Calculated properties

optB88-vdW//rev-vdW-DF2 run on Ru(EtCp)(dmpd) adsorbed on Ru(0001) precovered with 7.5 NH per nm², 1.59 nm² cell, dmpd: 2,4-dimethylpentadienyl (remark: the same calculation in rev-vdW-DF2 missed its lab check on clean surfaces; it binds differently on the clean surface) finished: shift in adsorption energy vs. the clean surface (positive if weaker) = 0.42 eV
rev-vdW-DF2 run on BH3 on (CH3)3CN-precovered Mo(110) (1.7 (CH3)3CN/nm²), lateral cell area: 1.75 nm² (remark: this method missed its lab check on clean surfaces; the clean surface's cell may differ in width) finished: shift in adsorption energy vs. the clean surface (positive if weaker) = -0.05 eV
rev-vdW-DF2 run on AlH3(N(CH3)3) adsorbed on Al/Ni-terminated NiAl(110) precovered with 1.8 (Cp) per nm², lateral cell area: 1.64 nm² (remark: this method missed its lab check on clean surfaces; the clean surface's cell may differ in width) finished: shift in adsorption energy vs. the clean surface (positive if weaker) = 0.09 eV
r2SCAN+rVV10//rev-vdW-DF2 run on SiH3SiH2 adsorbed on Si-terminated CoSi2(111) with 16.1 × 10¹⁴ atoms/cm² of predeposited Si, lateral cell area: 1.12 nm² (remark: the same calculation in rev-vdW-DF2 missed its lab check on clean surfaces; a bond is so stretched that an adsorbate may be little more than its pieces) finished: shift in adsorption energy vs. the clean surface (positive if weaker) = 0.85 eV
r2SCAN+rVV10//rev-vdW-DF2 run on Ir(EtCp)(chd) adsorbed on Ir(111) precovered with 7.4 O per nm², 1.61 nm² cell, chd: 1,3-cyclohexadiene (remark: the same calculation in rev-vdW-DF2 missed its lab check on clean surfaces; includes a transfer of charge that depends on the cell, and is probably overstated; an adsorbed state may be short-lived; it binds differently on the clean surface) finished: shift in adsorption energy vs. the clean surface (positive if weaker) = 0.31 eV
r2SCAN+rVV10//rev-vdW-DF2 run on AlH3(N(CH3)3) adsorbed on Al-terminated Al3Ta(110) precovered with 3.6 N(CH3)2 per nm², lateral cell area: 1.4 nm² (remark: the same calculation in rev-vdW-DF2 missed its lab check on clean surfaces; an adsorbed state may be short-lived; it binds differently on the clean surface) finished: shift in adsorption energy vs. the clean surface (positive if weaker) = 1.27 eV
RPBE//rev-vdW-DF2 run on Mo((CH3)3CN)2(N(CH3)2)2 adsorbed on Si-terminated tetragonal MoSi2(112) precovered with 15.7 Si per nm², lateral cell area: 1.65 nm² (remark: the same calculation in rev-vdW-DF2 missed its lab check on clean surfaces; the surface itself rearranges; the layer rearranges into a lower form than its reference; the search may have missed a lower arrangement of the layer; the layer is metastable; it binds differently on the clean surface) finished: shift in adsorption energy vs. the clean surface (positive if weaker) = -0.32 eV
rev-vdW-DF2 run on atomic Cl adsorbed on Ni/Si-terminated NiSi(111) precovered with 1.9 acac per nm², 1.54 nm² cell, acac: acetylacetonate (remark: this method missed its lab check on clean surfaces; the clean surface's cell may differ in width) finished: shift in adsorption energy vs. the clean surface (positive if weaker) = 0.01 eV
r2SCAN+rVV10//rev-vdW-DF2 run on RhCl(PF3)2 on C2H5-precovered Rh(111) (5.1 C2H5/nm²), lateral cell area: 1.57 nm² (remark: the same calculation in rev-vdW-DF2 missed its lab check on clean surfaces; it may split as it lands; the slab's lower magnetic state isn't used) finished: shift in adsorption energy vs. the clean surface (positive if weaker) = 1.63 eV
r2SCAN+rVV10//rev-vdW-DF2 run on HI adsorbed on the Al-terminated (001) face of θ-CuAl2 after fluorine preadsorption to 10.9 atoms per nm², lateral cell area: 1.46 nm² (remark: the same calculation in rev-vdW-DF2 missed its lab check on clean surfaces; the surface itself rearranges; the layer rearranges into a lower form than its reference; an adsorbed state may be short-lived; the search may have missed a lower arrangement of the layer; may include a further rebuilding of the surface) finished: shift in adsorption energy vs. the clean surface (positive if weaker) = 0.28 eV